When ordered Mg$_{0.4}$Cd$_{0.6}$Se (space group I$\bar{4}$m2) is calculated with mBJ, the theoretical TB-mBJ direct–fundamental bandgap difference ΔE$_{g}$ is 0.00 eV. When In7RhSe20 (space group P1) is calculated with mBJ, the theoretical TB-mBJ direct–fundamental bandgap difference ΔE$_{g}$ is 0.10 eV.